Calculated properties

rhombohedral Ge2SiSr3Zn3 (R32, No. 155)
functional: PBEsol
bulk modulus: 53 GPa

monoclinic Cu2HgS3SeSi (Cm, No. 8)
functional: PBEsol
bulk modulus: 80 GPa

tetragonal CrTa3W4 (P4/mmm, No. 123)
functional: PBEsol
bulk modulus: 271 GPa

monoclinic CGe3Sn2 (Cm, No. 8)
functional: r2SCAN
bulk modulus: 71 GPa

GaSi3C3N (Pm)
functional: PBEsol
bulk modulus: 215 GPa

rhombohedral As4Bi3SbSc4Y4 (R3m, No. 160)
functional: PET-OMat-S (machine-learned potential)
bulk modulus: 65 GPa

cubic AsBa4 (Pm-3m, No. 221)
functional: HSE06
bulk modulus: 17 GPa

tetragonal Ru2Ta3W (P4/mmm, No. 123)
functional: PBEsol
bulk modulus: 269 GPa